r²SCAN predicts that an O atom (bonded to 1 In, 1 Ga and 1 Zn; 3.61 Å from the defect) at an O vacancy with two H 3.6 and 3.9 Å away (charge +2; as one H on metal and a hydroxyl; the missing O was bonded to 1 In and 3 Zn; the metals nearest to the vacant site are Zn at 1.7 Å, Zn at 2.2 Å, Zn at 2.2 Å, In at 2.5 Å and Zn at 3.0 Å) in a-In–Ga–Zn–O with cation ratio In:Ga:Zn = 2:1:3 (remark: not checked against measurements; a learned potential made the glass; without the cell's charged background, about 0.2 eV higher per unit of positive charge; with the core hole its sign may differ) has an O 1s binding energy shift in the initial-state approximation, relative to the O mean in the pristine film of 0.33 eV and an initial-state O 1s core-level shift (CLS) from the same atom's binding energy in the pristine structure of 0.02 eV. r²SCAN predicts that an O atom (bonded to 1 In and 2 Ga; 3.61 Å from the defect) at interstitial H (charge -1; as a hydroxyl; nearest metals Ga at 2.3 Å, Ga at 2.6 Å, In at 2.6 Å, Ga at 2.6 Å and In at 2.7 Å) in a-InGaO (In:Ga = 1:1) (remark: not checked against measurements; a learned potential made the glass; metals trap two of the electrons, and in HSE06 such forms are almost never as stable as charge +1; includes a lasting rearrangement of the glass; without the cell's charged background, about 0.2 eV higher per unit of positive charge; with the core hole its sign may differ) has an O 1s binding energy shift in the initial-state approximation, relative to the O mean in the pristine film of 0.10 eV and an initial-state O 1s core-level shift (CLS) from the same atom's binding energy in the pristine structure of 0.59 eV. r²SCAN predicts that an O atom (bonded to 3 Ga; 2.71 Å from the defect) at interstitial H (charge +1; as a hydroxyl; nearest metals Ga at 2.4 Å, Ga at 2.6 Å, Ga at 2.7 Å, In at 2.8 Å and In at 2.9 Å) in a-InGaO (In:Ga = 1:5) (remark: not checked against measurements; a learned potential made the glass; without the cell's charged background, about 0.2 eV higher per unit of positive charge; with the core hole its sign may differ) has an O 1s binding energy shift in the initial-state approximation, relative to the O mean in the pristine film of 0.32 eV and an initial-state O 1s core-level shift (CLS) from the same atom's binding energy in the pristine structure of 0.01 eV. r²SCAN predicts that an O atom (bonded to 2 In and 2 Zn; 2.95 Å from the defect) at an O vacancy holding one H (charge +1; as H on metal; the missing O was bonded to 1 In and 2 Zn; nearest metals Zn at 1.7 Å, Zn at 1.9 Å, In at 2.2 Å, Zn at 3.3 Å and Zn at 3.5 Å) in a-InZnO (In:Zn = 1:1) (remark: not checked against measurements; a learned potential made the glass; without the cell's charged background, about 0.2 eV higher per unit of positive charge; with the core hole its sign may differ) has an O 1s binding energy shift in the initial-state approximation, relative to the O mean in the pristine film of 0.39 eV and an initial-state O 1s core-level shift (CLS) from the same atom's binding energy in the pristine structure of 0.19 eV.